- post-perovskite MgGeO3 (space group #63), O_i defect: r2SCAN, against HSE06's band edges defect's donor level, below the conduction-band bottom 3.29 eV, defect's acceptor level, above the valence-band top 4.28 eV, defect's deepest level, from the nearer band edge 1.44 eV
- ScHf4N5 (space group #166), S_i defect: DFT-r2SCAN (remark: with one N atom pushed out of its site) volume that one added S atom takes up 23.4 Å³
- Gd2Te4O11 (space group #15): DFT-r2SCAN net moment 0.00 μB per atom
- Pt9Cu3B5 (space group #189), H_i defect: DFT-r2SCAN binding energy of one added H atom -0.65 eV, volume that one added H atom takes up 3.0 Å³, change of the cell's net moment with one H atom added 0.00 μB
- TbPt2CuGa2(130) surface (space group #65): DFT-r2SCAN surface energy 1.36 J/m²
- LiCuIn2Te4 (space group I-4): r2SCAN+rVV10 density 5.42 g/cm³, energy above competing phases 6 meV/atom, cohesive energy 3.17 eV/atom
- ordered In1.5Ga0.5O3 (space group #206), N_i defect: r2SCAN, against HSE06's band edges defect's donor level, below the conduction-band bottom 0.77 eV, defect's deepest level, from the nearer band edge 0.79 eV
- V4SiSe4S4 (space group F-43m): r2SCAN+rVV10 (remark: the magnetic order is undecided) net moment 0.00 μB per atom